Simulation summary

gaseous Zr(NMe2)2(OSiH3), name: bis(dimethylamido)(siloxo)zirconium | ωB97M-V//ωB97X-D3(BJ) (remark: not checked against measurements) | adiabatic electron affinity EA_ad: 0.32 eV
gaseous MoCl4(NCMe), name: (acetonitrile)tetrachloromolybdenum | B2GP-PLYP-D3(BJ)//ωB97X-D3(BJ) (remark: not checked against measurements; the ion may have a lower form) | adiabatic electron affinity EA_ad: 2.33 eV
gaseous MoO3, name: molybdenum trioxide | ωB97M-V//ωB97X-D3(BJ) | adiabatic electron affinity EA_ad: 3.24 eV
gaseous FeI(CO)3, name: tricarbonyliodoiron | CCSD(T)//ωB97X-D3(BJ) (remark: not checked against measurements; a ground state's spin is unsure; spin-contaminated) | adiabatic electron affinity EA_ad: 2.81 eV
gaseous TiF3(NH3), name: amminetrifluorotitanium | B2GP-PLYP-D3(BJ)//ωB97X-D3(BJ) (remark: not checked against measurements; a ground state's spin is unsure; this method's vertical and adiabatic electronic energies are in an impossible order, so at least one is poor) | adiabatic electron affinity (anion is a weakly bound complex of fragments): 0.04 eV
gaseous RhO3, name: rhodium trioxide | ωB97M-V//ωB97X-D3(BJ) (remark: the double hybrid and the other functionals disagree; spin-contaminated) | adiabatic electron affinity EA_ad: 3.79 eV
gaseous HfH, name: hafnium monohydride | PBE0-D3(BJ)//ωB97X-D3(BJ) | adiabatic electron affinity EA_ad: 0.45 eV
gaseous TaCl2(OH), name: dichloro(hydroxo)tantalum | ωB97M-V//ωB97X-D3(BJ) (remark: not checked against measurements; a ground state's spin is unsure; spin-contaminated) | adiabatic electron affinity (rearranged anion): 0.88 eV
gaseous SF4Br, name: bromotetrafluorosulfur | r2SCAN-D4//ωB97X-D3(BJ) (remark: not checked against measurements; a species has a lower, rearranged form; the neutral has a lower form; this method's vertical and adiabatic electronic energies are in an impossible order, so at least one is poor) | adiabatic electron affinity EA_ad: 4.67 eV
gaseous Fe(CO)4(PMe3), name: tetracarbonyl(trimethylphosphine)iron | B2GP-PLYP-D3(BJ)//ωB97X-D3(BJ) (remark: not checked against measurements; the double hybrid and the other functionals disagree; spin-contaminated) | adiabatic electron affinity (anion is a weakly bound complex of fragments): -1.83 eV
gaseous MnCp(CO)(NCMe), name: (acetonitrile)(carbonyl)(cyclopentadienyl)manganese | r2SCAN-D4//ωB97X-D3(BJ) (remark: not checked against measurements; a ground state's spin is unsure; the ion may have a lower form) | adiabatic electron affinity (rearranged anion): 1.04 eV
gaseous MnCp(CO), name: carbonyl(cyclopentadienyl)manganese | ωB97M-V//ωB97X-D3(BJ) (remark: not checked against measurements; spin-contaminated) | adiabatic electron affinity EA_ad: 0.50 eV
gaseous TiCl2(Me-amd), name: dichloro(N,N'-dimethylacetamidinato)titanium | ωB97M-V//ωB97X-D3(BJ) (remark: not checked against measurements) | adiabatic electron affinity EA_ad: 0.85 eV
gaseous CuCp(NCMe), name: (acetonitrile)(cyclopentadienyl)copper | B2GP-PLYP-D3(BJ)//ωB97X-D3(BJ) (remark: not checked against measurements; the ion may have a lower form) | adiabatic electron affinity (rearranged anion): 0.05 eV
gaseous S(NEt2)2, name: bis(diethylamido)sulfur | r2SCAN-D4//ωB97X-D3(BJ) (remark: not checked against measurements; the ion is at best metastable) | adiabatic electron affinity (anion is a weakly bound complex of fragments): -0.04 eV | vertical detachment energy (VDE) of the anion as a loosely bound fragment complex: 1.96 eV
gaseous NiH2, name: nickel dihydride | B2GP-PLYP-D3(BJ)//ωB97X-D3(BJ) (remark: not checked against measurements; a ground state's spin is unsure; this method's vertical and adiabatic electronic energies are in an impossible order, so at least one is poor) | adiabatic electron affinity EA_ad: 2.33 eV